Calculated properties

crystal & space group & method & remark & E$_{form}$ [eV/atom] & measured \\
\hline
rock-salt beryllium oxide & - & DFT (PBEsol) & - & -2.40 & BeO (hexagonal, P63mc): formation enthalpy = -3.1048 eV/atom (298 K) \\
In$_2$Ni & I4/mcm & DFT (PBEsol) & - & -0.15 & - \\
Be$_2$HgS$_3$ & P3m1 & DFT (PBEsol) & - & -0.66 & - \\
Hf$_2$CP & R$\bar{3}$m & optB88-vdW & - & -1.17 & - \\
Al$_6$P$_5$N & P31m & PET-OMAD-S (machine-learned potential) & - & -0.65 & - \\
GaFe$_2$V & Fm$\bar{3}$m & DFT (r2SCAN) & doubtful: it includes the strain energy of another functional's geometry & -0.14 & - \\
VTaC$_2$ & P$\bar{6}$m2 & DFT (r2SCAN) & - & -0.51 & - \\
WTiC2 & Pmm2 & PET-MAD-S 1.6 (machine-learned potential) & - & -0.36 & - \\
ZrMo$_2$CN$_2$ & P3m1 & DFT (PBEsol) & - & -0.63 & - \\
WIr2Al & P4/mmm & DFT (r2SCAN) & - & -0.66 & - \\
cubic antiperovskite Ca$_3$NSb & - & DFT (PBE) & - & -1.08 & - \\
MoSiAs & P4/nmm & DFT (r2SCAN) & - & -0.26 & - \\
InAgAu$_2$ & P3m1 & DFT (PBE) & doubtful: it includes the strain energy of another functional's geometry & 0.04 & - \\
nitratine (sodium nitrate) & R$\bar{3}$c & DFT (PBEsol) & - & -1.06 & formation enthalpy = -467.85 kJ/mol (298 K) \\
Ga$_3$PN$_2$ & I$\bar{4}$m2 & DFT (PBEsol) & - & -0.35 & - \\
PdRb$_2$F$_6$ & Fm$\bar{3}$m & optB86b-vdW & doubtful: it includes the strain energy of another functional's geometry & -2.26 & - \\
NbWC$_2$ & P$\bar{6}$m2 & PET-OMAD-S (machine-learned potential) & - & -0.29 & - \\
Ru$_2$LaSi$_2$ & I4/mmm & DFT (LDA) & - & -0.87 & - \\
Lu$_2$YB$_6$ & R$\bar{3}$m & DFT (PBEsol) & - & -0.70 & - \\
zinc silicon nitride (ZnSiN$_2$) & R3m & DFT (PBEsol) & - & -0.62 & - \\
TaMo2B6 & R-3m & PET-OMAD-S (machine-learned potential) & - & -0.46 & - \\
ZnCdSSe & P3m1 & DFT (PBEsol) & - & -0.65 & - \\
TaSi$_2$C$_3$ & P3m1 & DFT (PBE) & doubtful: it includes the strain energy of another functional's geometry & -0.01 & - \\
TiZrC & R3m & DFT (PBE) & - & -0.67 & - \\